First-principles data

Compound; Space group; Case; Theory; Resistivity due to phonon scattering at 77 K, calculated with Ziman's formula [μΩ cm]
Ta-Mo compound TaMo3; No. 129; spin-orbit: if heavy; the Boltzmann equation for a metal (r²SCAN, scaled by Ziman's formula, with PBEsol's spin-orbit correction); 0.60
tantalum aluminum carbide (Ta3Al2C); No. 213; -; the Boltzmann equation for a metal (r²SCAN, scaled by Ziman's formula, with PBEsol's spin-orbit correction); 13.78
TiW7; P4/mmm; -; the Boltzmann equation for a metal (r²SCAN, scaled by Ziman's formula, with PBEsol's spin-orbit correction); 0.71
In3Te; R-3m; spin-orbit: if heavy; the Boltzmann equation for a metal (r²SCAN, scaled by Ziman's formula, with PBEsol's spin-orbit correction); 5.71
scandium hafnium titanium nitride (ScHfTiN3); No. 156; spin-orbit: if heavy; the Boltzmann equation for a metal (r²SCAN, scaled by Ziman's formula, with PBEsol's spin-orbit correction); 2.64